Calculated properties

Calculations on gaseous FeMe⁺ (quintet, cation of: methyliron) with ωB97X-D3(BJ) yield a distance between the iron and carbon atoms of 1.946 Å.